According to transition-state theory on optB88-vdW//r2SCAN+rVV10 (no better than guessing on published processes), the initial uptake of HfCl4 after the inhibitor 1-hexyne (100 Pa; a layer with a one-molecule gap in each cell wherever it stays) on clean W(110) compared with amorphous SiO₂ with an OH density of 4.1 nm⁻² (p_precursor = 10 Pa) (remark: r2SCAN+rVV10 missed its lab check on sticking probabilities; first steps on ideal surfaces, not a film's selectivity; one patch of a glass that a learned potential made; the limits are for a further step that takes 1 s or no time; the slab has a lower form; this approach missed its lab check on selectivity; uptake on W(110) is rough) has a log10 uptake-rate ratio, W(110) over SiO₂, at 150 °C (lower bound) of -18.6, a log10 uptake-rate ratio, W(110) over SiO₂, at 250 °C (lower bound) of -18.5, a log10 uptake-rate ratio, W(110) over SiO₂, at 350 °C (lower bound) of -18.3, an upper end of the range of log10(rate on W(110) / rate on SiO₂) for uptake at 150 °C of -16.1, an upper end of the range of log10(rate on W(110) / rate on SiO₂) for uptake at 250 °C of -13.9 and an upper end of the range of log10(rate on W(110) / rate on SiO₂) for uptake at 350 °C of -12.3.